Calculated properties

According to rev-vdW-DF2//r2SCAN+rVV10, the reaction MoCl5 → MoCl5* (between the inhibitors) at a full inhibitor layer of ethanol (bound by EtOH → C2H5O* + ½ H2; 5.7 per nm²) on bare Ru(0001) slab (1.57 nm² cell) (remark: not checked against measurements; the inhibitors move aside, over an unknown barrier) has a reaction energy with the products still adsorbed, referenced to the separated reactants of -2.26 eV.
According to r2SCAN+rVV10//rev-vdW-DF2, the reaction Mo(EtCp)* → Mo(cyclo[C(CH2CH2)CHCHCHCH])* + H* on Mo(110) (remark: this method puts whole depositions too far uphill) has a surface reaction energy ΔE, each adsorbate in its own cell of -0.55 eV.
According to r2SCAN+rVV10, the reaction [C4H7O2]* + Ru(EtCp)2 → EtCp* + [C4H7O2]Ru(EtCp) (Ru(EtCp)2 = bis(ethylcyclopentadienyl)ruthenium) at a full inhibitor layer of butanoic acid (bound by nPrCOOH + OH* → C4H7O2* + H2O; 0.7 per nm²) on methyl-functionalized amorphous SiO₂ (model of SiOCH) with 2.8 Si-CH₃/nm² and 1.4 OH/nm² (1.45 nm² cell) (remark: not checked against measurements; one patch of a glass that a learned potential made; the slab may have a lower form) has an overall energy change of reaction from isolated reactants to isolated products of 2.94 eV.